DFT results

amorphous In-Ga-Zn oxide (In:Ga:Zn = 1:4:1), O atom (bonded to 3 Ga and 1 Zn; 3.47 Å from the defect) at interstitial H (charge -1; as a hydroxyl; nearest metals Ga at 2.4 Å, In at 2.4 Å, Ga at 2.5 Å, Zn at 2.6 Å and Ga at 2.7 Å) by LAK on r2SCAN geometries (remark: such values missed their lab check; a learned potential made the glass; metals trap two of the electrons, and in HSE06 such forms are almost never as stable as charge +1) -> ¹⁷O C_Q -1.11 MHz
amorphous In-Ga-Zn oxide (In:Ga:Zn = 2:1:1), O atom (bonded to 3 In and 1 Zn; 2.71 Å from the defect) at an O vacancy with one H 2.3 Å away (charge -1; as H on metal; the missing O was bonded to 1 In, 1 Ga and 1 Zn; the metals nearest to the vacant site are Ga at 1.6 Å, In at 1.8 Å, Zn at 2.6 Å, Zn at 2.9 Å and Ga at 3.4 Å) by LAK on r2SCAN geometries (remark: such values missed their lab check; a learned potential made the glass; metals trap two of the electrons, and in HSE06 such forms are almost never as stable as charge +1) -> ¹⁷O C_Q 1.09 MHz
wurtzite AlN (P63mc), Ge on Al's site next to Li on Al's site, charge +1, spin 1, about C1 symmetry, nucleus: Al with 4 N at 1.87 to 1.89 Å, 1.89 Å from the atom with the most spin, mean of 2 alike by DFT-HSE06 (remark: the ground state is unsure) -> ²⁷Al quadrupolar coupling constant 4.27 MHz, η 0.55, Voronoi atomic spin population ρ -0.001 electrons, site-projected net spin of s character (PAW sphere) -0.003 electrons, spin-up minus spin-down p occupation in the atom's PAW sphere -0.005 electrons, integrated d spin density inside the atomic PAW sphere 0.004 electrons
clean Ta(110), ordered monolayer of the phosphonic acid C12H11O3P (R-PO(OH)2 → RPO3H* + ½ H2, R = biphenyl-4-yl), molecules packed at 5.21 per nm², 2 to a cell by rev-vdW-DF2 (remark: not checked against measurements) -> Φ_bare 5.02 eV
the reaction CH2CH(CH)O* → CHCH(CH)O* + H* on Rh(100) by RPBE//rev-vdW-DF2 (remark: not checked against measurements) -> energy of reaction with all species adsorbed separately 0.21 eV
polar orthorhombic (Pca21) Hf0.5Zr0.5O2 with La on 6.25% of the cation sites and Ta on 6.25% of the cation sites, clamped to the polar phase's (001) plane at 0% biaxial strain, in its own lowest orientation, one quasi-random Hf14Zr14La2Ta2O64 cell by HSE06 on r2SCAN+rVV10 geometries (remark: not checked against measurements) -> theoretical Eg (counting any defect levels) 5.3 eV
amorphous Ga-Zn oxide (Ga:Zn = 1:5), O atom (bonded to 1 Ga and 3 Zn; 3.13 Å from the defect) at an O vacancy (charge +2; the missing O was bonded to 4 Zn; nearest metals Zn at 1.9 Å, Zn at 2.0 Å, Zn at 2.3 Å, Zn at 2.4 Å and Ga at 2.9 Å) by DFT-r2SCAN (remark: not checked against measurements; a learned potential made the glass; without the cell's charged background, about 0.2 eV higher per unit of positive charge; with the core hole its sign may differ) -> ΔEB(O 1s, initial state) with respect to the pristine-film O average 0.14 eV, initial-state O 1s core-level shift (CLS) from the same atom's binding energy in the pristine structure -0.08 eV
TiSi₂ (Fddd), random substitution of titanium by magnesium, defect-to-lattice-site ratio 2.9:100, corresponding to 9% of the titanium positions by DFT-PBEsol -> N(EF) 0.37 states/(eV atom)
diamond cubic Si, complex of a substitutional aluminum atom and a substitutional tellurium atom (Al_{Si}–Te_{Si}), spin magnetic moments of 0 and 1 μB in charge states +1 and 0, respectively by HISS (remark: depends on the cell's size; from an extrapolated curve; such barriers missed their lab check, and real ones can be far lower) -> classical e⁻ capture barrier (CCD curve crossing, q_initial = +1) 0.03 eV
amorphous In-Ga-Zn oxide (In:Ga:Zn = 10:1:1), In atom (neighbours O at 2.10, 2.18, 2.21, 2.25 and 2.43 Å; H at 1.83 Å; nearest metal Zn at 3.14 Å; 1.83 Å from the defect) at an O vacancy holding two H (charge 0; as two H on metals; the missing O was bonded to 2 Ga and 1 Zn; nearest metals Ga at 1.6 Å, Ga at 2.1 Å, Zn at 2.1 Å, Ga at 3.2 Å and In at 3.5 Å) by HSE06 on r2SCAN geometries (remark: such values missed their lab check, which had only other elements; a learned potential made the glass; includes a lasting rearrangement of the glass) -> ¹¹⁵In quadrupolar coupling constant C_Q 159 MHz, quadrupole asymmetry parameter η 0.64
Ge(111) whose top Ge atoms each carry one H, after 14.4 O per nm² have adsorbed, removal of one surface atom as GeO(g), in-plane supercell area: 1.25 nm2 by r2SCAN+rVV10 (remark: not checked against measurements; a rebuilt layer, which a real surface needn't reach; an upper bound) -> E_removal (easiest site found, any ligands from the surface) 3.15 eV
surface-fluorinated α-Al₂O₃(0001), 15.3 F nm⁻², ligand transfer F* + SiBr4 → Br* + SiFBr3, which hands Br to a top Al atom (originally bonded to 3 O and 3 F), in-plane supercell area: 1.37 nm2 by r2SCAN+rVV10 -> bromine-aluminum distance in the transition-state geometry, for the bond that forms 2.34 Å, silicon-fluorine distance in the transition-state geometry, for the bond that forms 1.81 Å, Si-Br separation at the saddle point (bond broken in the reaction) 2.65 Å, F-Al separation at the saddle point (bond broken in the reaction) 1.83 Å, ν_imag of the transition state (lower bound) 43 cm⁻¹